{"formula": "GaN", "case": "As(N)-V(Ga) associate, charge -2, spin 1/2, about Cs symmetry, nucleus: Ga with 4 N at 1.87 to 1.98 Å, 3.09 Å from the atom with the most spin, mean of 3 alike", "xc": "PBEsol on HSE06 geometries", "remark": "the isotropic part lacks core polarization", "A_iso(⁶⁹Ga) [MHz]": -17.1, "dipolar hyperfine coupling T(⁶⁹Ga) (A∥ = A_iso + 2T) [MHz]": 0.63}